First-principles data

PBE0-D3(BJ)//ωB97X-D3(BJ) gives the gas-phase protolysis MoH2Cp2 + (CH3)2NNH2 → MoH(CH3N(CH3)NH)Cp2 + H2 (remark: the same calculation in ωB97M-V missed its lab check on activation energies) an activation enthalpy at 298 K (from separated reactants, singlet path) of 250.1 kJ/mol.

CCSD(T)//ωB97X-D3(BJ) gives the gas-phase reaction BCl$_2$OH + H$_2$O → BCl(OH)$_2$ + HCl (remark: the same calculation in ωB97M-V missed its lab check on activation energies) an activation enthalpy at 298 K (from separated reactants, singlet path) of 50.4 kJ/mol.

ωB97M-V//ωB97X-D3(BJ) gives the gas-phase reaction Hf(OH)I$_3$ + H$_2$O → Hf(OH)$_2$I$_2$ + HI (remark: this method missed its lab check on activation energies) an activation enthalpy at 298 K (from separated reactants, singlet path) of 18.5 kJ/mol.

PW6B95-D3(BJ)//ωB97X-D3(BJ) predicts that the gas-phase reaction Nb(CH$_3$)$_3$Cl$_2$ + CH$_3$OH → Nb(CH$_3$O)(CH$_3$)$_3$Cl + HCl (remark: the same calculation in ωB97M-V missed its lab check on activation energies) has an activation enthalpy at 298 K (from separated reactants, singlet path) of 19.6 kJ/mol.